DFT results

## Na2Li2OSe (space group R3m)
HSE06@PBE results
calculated smallest direct gap: 2.587 eV

## TaAs (space group I41md), -1.5% biaxial strain in the (110) plane
GGA-PBEsol results
lowest optical phonon at the zone centre (negative if imaginary): 125.2 cm⁻¹